DFT results

HSE06 predicts that Sn₆S₃Te₂Se in Cm (remark: doubtful: the reference from which the result counts may be unsound) has a mixing energy relative to Sn₂STe and Sn₂SSe in the Cm structure of 1.062 meV per atom.
r²SCAN predicts that Sn₆S₃TeSe₂ in Cm (remark: doubtful: the reference from which the result counts may be unsound) has a mixing energy relative to Sn₂STe and Sn₂SSe in the Cm structure of 3.978 meV per atom.